crystal & symmetry & method & result \\
\hline
TbNi2Si2 & I4/mmm & r2SCAN+SOC & density of states within about 0.2 eV of the Fermi level 0.643 states/eV per atom; largest spin moment on one atom 5.870 μB; largest orbital moment on one atom, in size 0.397 μB \\
TiNiSnS$_3$ & P2$_1$/m, monoclinic & r2SCAN+rVV10 & mean spacing of the layers 6.668 Å \\